Simulation summary

Compound  Symmetry  System  Method  Remark  Result
rhombohedral ZnIn₂SnO₆  R3, rhombohedral  bismuth atom occupying a tin lattice site, 1/7 substitution  HSE06  doubtful  total spin moment per cell 1 Bohr magnetons
rhombohedral BSiPN₄  R3, rhombohedral  neutral nitrogen vacancy defect (3-fold site), 56-atom simulation cell  r²SCAN+rVV10  -  total spin moment per cell 1 Bohr magnetons; largest local magnetic moment (spin contribution) 0.110 Bohr magnetons
rhombohedral YOCl  -  sulfur atom occupying a chlorine lattice site, 1/8 substitution  r²SCAN+D3(BJ)  -  total spin moment per cell 1 Bohr magnetons
γ-WO₃  -  lutetium atom occupying a tungsten lattice site (site 2 of 2), 1/8 substitution  r2SCAN  -  total spin moment per cell 3 Bohr magnetons; largest local magnetic moment (spin contribution) 0.692 Bohr magnetons
tetragonal BaAgTeF  P4/nmm, tetragonal  cadmium atom occupying a silver lattice site, Cd doping level: 25%  r²SCAN+D3(BJ)  doubtful: the moment doesn't fit the electron count, so bands are partly filled on this k-mesh  total spin moment per cell 0.824 Bohr magnetons; largest local magnetic moment (spin contribution) 0.231 Bohr magnetons
La2OSeF2  R-3m  I substituting for Se, 1 in 6  r2SCAN  -  total spin moment per cell 1 Bohr magnetons; largest local magnetic moment (spin contribution) 0.049 Bohr magnetons
Hf2Zr3TiN6  C2/m  V substituting for Hf, 1 in 6  r²SCAN+rVV10  doubtful  total spin moment per cell 1.209 Bohr magnetons
triclinic Cd₃Hg₂Se₄Te  P1, triclinic  copper atom occupying a mercury lattice site (next to 2 Se and 2 Te), 1/6 substitution  MS-PBEl  doubtful  total spin moment per cell 0.462 Bohr magnetons; largest local magnetic moment (spin contribution) 0.108 Bohr magnetons
orthorhombic CsSrCO₃F  Amm2, orthorhombic  potassium atom occupying a strontium lattice site, 1/4 substitution  TASK  -  total spin moment per cell 0.998 Bohr magnetons; largest local magnetic moment (spin contribution) 0.114 Bohr magnetons
rhombohedral In₂O₃  -  vanadium atom occupying an indium lattice site, 1/16 substitution  PBEsol  doubtful: the moment doesn't fit the electron count, so bands are partly filled on this k-mesh  total spin moment per cell 1.482 Bohr magnetons; largest local magnetic moment (spin contribution) 1.181 Bohr magnetons
trigonal Sr₃Ga₃Ge₂TaO₁₄  P321, trigonal  aluminum atom occupying a germanium lattice site, 1/4 substitution  PBEsol  -  total spin moment per cell 1 Bohr magnetons; largest local magnetic moment (spin contribution) 0.317 Bohr magnetons
orthorhombic BaSi₂  Pnma, orthorhombic  titanium atom occupying a barium lattice site (9-fold site), 1/8 substitution  r²SCAN+D3(BJ)  -  total spin moment per cell 2 Bohr magnetons; largest local magnetic moment (spin contribution) 1.609 Bohr magnetons
BaNiGa2  Cmcm  Fe substituting for Ni, 1 in 8  HSE12  doubtful  total spin moment per cell 2.541 Bohr magnetons
trigonal ScInAlN₃  P3m1, trigonal  neutral aluminum vacancy defect (site 1 of 2), 36-atom simulation cell  vdW-DF-cx  doubtful  total spin moment per cell 0.046 Bohr magnetons; largest local magnetic moment (spin contribution) 0.255 Bohr magnetons
V2O5  Fdd2  neutral H interstitial, 28-atom cell  r2SCAN  -  total spin moment per cell 1 Bohr magnetons; largest local magnetic moment (spin contribution) 0.637 Bohr magnetons
tetragonal MgC₂  P4₂/mnm, tetragonal  rhenium atom occupying a magnesium lattice site, 1/16 substitution  rev-vdW-DF2  -  total spin moment per cell 0.997 Bohr magnetons; largest local magnetic moment (spin contribution) 0.690 Bohr magnetons
rhombohedral RuTlF₆  R3̄, rhombohedral  iridium atom occupying a ruthenium lattice site, 1/4 substitution  LDA  doubtful  total spin moment per cell 7.003 Bohr magnetons; largest local magnetic moment (spin contribution) 1.938 Bohr magnetons
scheelite-type BaMoO₄  I4₁/a, tetragonal  sodium atom occupying a barium lattice site, 1/4 substitution  r2SCAN  -  total spin moment per cell 1 Bohr magnetons; largest local magnetic moment (spin contribution) 0.107 Bohr magnetons
inverse spinel MgIn₂O₄  Imma, orthorhombic  cadmium atom occupying an indium lattice site (6-fold site), 1/8 substitution  PBEsol  -  total spin moment per cell 1 Bohr magnetons; largest local magnetic moment (spin contribution) 0.165 Bohr magnetons
trigonal InGa₅P₃As₃  P3m1, trigonal  zinc atom occupying an indium lattice site, 1/4 substitution  PBEsol  doubtful  total spin moment per cell 0.556 Bohr magnetons; largest local magnetic moment (spin contribution) 0.055 Bohr magnetons
monoclinic Rb₂CaBr₄  C2/m, monoclinic  tellurium atom occupying a bromine lattice site (next to 2 Ca), 1/20 substitution  r²SCAN+D3(BJ)-ATM  -  total spin moment per cell 1 Bohr magnetons; largest local magnetic moment (spin contribution) 0.643 Bohr magnetons
GaSF  -  tin atom occupying a gallium lattice site in a sheet, 1/12 substitution  BLYP  -  total spin moment per cell 1 Bohr magnetons; largest local magnetic moment (spin contribution) 0.271 Bohr magnetons
ilmenite-type MgGeO₃  R3̄, rhombohedral  gold atom occupying a magnesium lattice site, 1/8 substitution  r2SCAN  -  total spin moment per cell 1 Bohr magnetons; largest local magnetic moment (spin contribution) 0.500 Bohr magnetons
orthorhombic Ba₃CaSe₄  Cmmm, orthorhombic  antimony atom occupying a selenium lattice site (next to 5 Ba and 1 Ca), 1/16 substitution  WC  -  total spin moment per cell 1 Bohr magnetons; largest local magnetic moment (spin contribution) 0.647 Bohr magnetons